DFT results

Task: estimate the r2SCAN with HSE06 band edges result for Sn vacancy in Sn3O4 (P42/mbc) (site 8h at 0.15 0.17 0, in the growth that favours it most) (remark: further charges may be stable).
Answer: formation energy (charge -2, Fermi level at VBM) 4.59 eV

Task: estimate the r2SCAN+rVV10 with HSE06 band edges result for antisite Cu on the Sb sublattice (CuSb) in CuSbS₃ (No. 148) (under the most favorable growth conditions for the defect) (remark: further charges may be stable).
Answer: formation energy (charge -1, Fermi level at VBM) 2.36 eV